## Ni3Sn2Sb2 in #12
r2SCAN results
DOS within ~0.2 eV of E_F: 0.368 states/eV per atom

## L12 Pd3Fe(111) surface, 11.0 Å film
PBE results
remark: doubtful
DOS within ~0.2 eV of E_F: 0.904 states/eV per atom
spin polarization P close to the Fermi level: -39.83 %

## CaAg in Cmcm, (010) surface, 11.4 Å film
r2SCAN results
remark: doubtful
DOS within ~0.2 eV of E_F: 0.669 states/eV per atom

## TiW in Cmmm, (010) surface, 13.7 Å film
PBEsol results
DOS within ~0.2 eV of E_F: 1.458 states/eV per atom